Simulation summary

* Sc6Ru4FeCo (P4/mmm), +3% uniaxial strain along [100], other dimensions held: HSE06 net magnetic moment 0.27 μB per atom
* Fe5V4Ge (No. 123): OFR2 net magnetic moment 0.37 μB per atom
* Pr2O2S (No. 164), (11-20)-plane biaxial strain: +1%: r2SCAN net magnetic moment 0.80 μB per atom
* CoGeF4 (No. 31): LDA net magnetic moment 0.50 μB per atom
* Fe3Cu4 (R3): HSE06 net magnetic moment 1.30 μB per atom
* PuAsTe (P4/nmm): HSE06 net magnetic moment 1.62 μB per atom
* MnSrCl4 (No. 10): rev-vdW-DF2 net magnetic moment 0.83 μB per atom
* PbFe7 (No. 139): optB86b-vdW net magnetic moment 2.01 μB per atom